DFT results

## a Si dangling bond (backed by two Ge and one Si) near the interface of HfO2/SiO2 on Si0.75Ge0.25(001) strained to Si, 0.6 Å into the Si0.75Ge0.25 from interface 4, the lower (001) face of Si0.75Ge0.25 against SiO2
TASK results
remark: one site in one model; shallow levels aren't counted
thermodynamically stable charge state for E_F at the Si0.75Ge0.25 valence band maximum: 0.00 e
q (E_F at Si0.75Ge0.25 CBM): -1 e

## a Ge vacancy near the interface of SiO2 on Si0.75Ge0.25(001) strained to Si, 2.1 Å into the Si0.75Ge0.25 from interface 1, at a site bonded to 1 Ge + 3 Si
r2SCAN results
remark: one site in one model; shallow levels aren't counted; the defect moves or rebonds away from this site; includes a wider rearrangement of the stack; a lower state of another sort isn't counted
thermodynamically stable charge state for E_F at the Si0.75Ge0.25 valence band maximum: 0.00 e
q (E_F at Si0.75Ge0.25 CBM): -2 e